formula	system	functional	remark	partial charge of the attacked tantalum from Bader analysis [e]	Bader charge q(N) of the leaving atom [e]
glassy Ta3N5	reaction Ta-N + HBr → Ta-Br + H-N of one molecule with one Ta-N bond, at one 2 Å bond picked for a low transition state, with the attacked Ta bonded to 5 N, and the leaving N to 3 Ta at angles of 113° and 137° to the bond, before the molecule comes	r2SCAN+rVV10	a learned potential made the glass	2.56	-1.53